orthorhombic Ta3Ge2Si4 (C222)
functional: SevenNet-l3i5 (machine-learned potential)
shear modulus (Hill average): 79.14 GPa
Young's modulus (Hill average): 203.5 GPa
Poisson's ratio (Hill average): 0.286
longitudinal speed of sound in a polycrystal: 5.237 km/s
transverse speed of sound in a polycrystal: 2.868 km/s
elastic Debye temperature: 383.1 K

rhombohedral MgCd3S4 (R3m)
functional: r2SCAN+D3(BJ)
lowest optical phonon at the zone centre (negative if imaginary): 33.50 cm⁻¹
mean electronic relative permittivity: 4.982
long-wavelength refractive index (mean over directions): 2.232

cubic Ti2WCu (Fm-3m)
functional: HSE06 hybrid DFT
lowest optical phonon at the zone centre (negative if imaginary): 170.1 cm⁻¹

Ta2ZrMoC4 (Pmmm)
functional: r2SCAN+SOC
density of states within about 0.2 eV of the Fermi level: 0.340 states/eV per atom

monoclinic SnGeSe4 (C2/m)
functional: N12-SX
calculated smallest direct gap: 1.128 eV

tetragonal MgZr4Zn (P4/mmm)
functional: DFT (PBEsol)
formation energy: -0.08 eV/atom

rhombohedral In2Ga3Al2As7 (R3m)
functional: r2SCAN meta-GGA
electron effective mass: 0.05 m_e

tetragonal Ag2ZnSiTe4 (I-42m)
functional: PET-OMat-S (machine-learned potential)
elastic constant C44: 21.64 GPa
highest zone-centre vibration of the computed cell: 325.7 cm⁻¹
Poisson's ratio (Hill average): 0.326
longitudinal speed of sound in a polycrystal: 3.318 km/s
transverse speed of sound in a polycrystal: 1.688 km/s
elastic Debye temperature: 179.5 K

monoclinic TaNbO2I6 (Cm)
functional: r2SCAN+D3(BJ)
volume: 31.4 Å³/atom

cubic Ni3Co (Pm-3m), on the lattice of Ni3Sn
functional: HSE06 hybrid DFT
remark: doubtful: the run may have ended in a false, metastable or unconverged electronic or spin state
lowest optical phonon at the zone centre (negative if imaginary): 164.0 cm⁻¹

tetragonal ZrTiAu8 (P4/m)
functional: DFT (PBEsol)
density of states within about 0.4 eV of the Fermi level: 0.575 states/eV per atom
shear modulus (Hill average): 47.05 GPa
Young's modulus (Hill average): 129.5 GPa
highest zone-centre vibration of the computed cell: 209.3 cm⁻¹
energy of mixing from TiAu4 and ZrAu4 in the I4/m structure: 1.076 meV/atom
Poisson's ratio (Hill average): 0.377

monoclinic Cs4Cu4Te3Se (Cm)
functional: PBEsol+D3
calculated smallest direct gap: 1.600 eV